Calculated properties

## non-crystalline InGaZnO4, O atom (bonded to 1 In, 1 Ga and 2 Zn; 3.16 Å from the defect) at an O vacancy holding one H (charge -1; as H on metal; the missing O was bonded to 1 Ga and 2 Zn; nearest metals Ga at 1.8 Å, Zn at 2.1 Å, In at 2.5 Å, Zn at 3.0 Å and Zn at 3.4 Å)
LAK on r2SCAN geometries results
remark: such values missed their lab check; a learned potential made the glass; metals trap two of the electrons, and in HSE06 such forms are almost never as stable as charge +1; includes a lasting rearrangement of the glass; the sign means little, as η is near 1
NQCC C_Q for ¹⁷O: -2.72 MHz